Q: What does optB86b-vdW give for In₅PAs₄ (I4̄m2)?
A: The volume per atom is 28 Å3/atom.

Q: What does PBEsol give for RhNiAl₂ (P4/mmm) (-3.6% biaxial strain in (001), no Poisson relaxation) (remark: without LO-TO splitting)?
A: The maximum zone-center phonon frequency (no LO-TO splitting) is 437 1/cm.